Computed values

| Compound | Case | Method | Remark | Result |
|---|---|---|---|---|
| HfO2 on (0001)-oriented GaN | Ga atom (bonded to 4 N at 1.90 to 1.98 Å; 1.9 Å from the defect's centre; 1.6 Å into the GaN from the interface at the N face (000-1) of GaN) at an N dangling bond (backed by three Ga) (charge -1; 0.9 Å into the GaN from the interface at the N face (000-1) of GaN) in a stack | PBEsol ΔSCF on HSE06 geometries | atoms' shifts narrowly missed their lab check; one small model of the interface | core-level Ga 2p binding-energy shift (relative to the same atom without the defect) -0.67 eV; initial-state part of the Ga 2p shift (relative to the same atom without the defect) -0.61 eV; final-state (screening) part of the Ga 2p shift (relative to the same atom without the defect) -0.06 eV |
| monoclinic zirconium dioxide | Sr(Zr)–Ta(Zr) center, charge 0, spin 1/2, about C1 symmetry, nucleus: Ta with 7 O at 1.86 to 2.26 Å, part of the defect, 3.92 Å from the atom with the most spin | DFT-HSE06 | transition-metal guests' couplings missed their lab check; this charge is never the stable one; the PAW potential made test molecules' isotropic parts too large; the isotropic part lacks core polarization; in a test radical the isotropic part was over 25% off the all-electron value | isotropic ¹⁸¹Ta hyperfine coupling a -0.38 MHz |